First-principles data

Crystal	Symmetry	Theory	Remark	Magnetic moment [μ_B/atom]
Ru2VGa	Cmcm, #63	r2SCAN	-	0.0
TaNbSe2Cl2	P3m1, #156	optB86b-vdW	-	0.0
NbTe4I	C2/c	r2SCAN+D4	-	0.0
LaThN2Br	I4mm	r2SCAN+rVV10	-	0.0
BeHfF6	R-3, #148	rev-vdW-DF2	-	0.0
Bi2ICl	C2/m	r2SCAN+rVV10	-	0.0
BiBr	C2/m, #12	rev-vdW-DF2	-	0.0
LiBiSe2	I41/amd, #141	r2SCAN	-	0.0
MgV5H6	C2/m	r2SCAN	-	0.0
L21 Pd2HfIn	-	r2SCAN	-	0.0
SrNdON	P4/mmm, #123	r2SCAN	4f moments left out	0.0
zircon-type ScPO4	I41/amd, #141	r2SCAN+D4	-	0.0
CaMg2AsN	P4/mmm, #123	r2SCAN	-	0.0
CsLaNb2O7	Pmc21, #26	r2SCAN	-	0.0
YReB4	Cmmm	r2SCAN	-	0.0
CoIrIn2	Fm-3m	PBEsol	-	0.0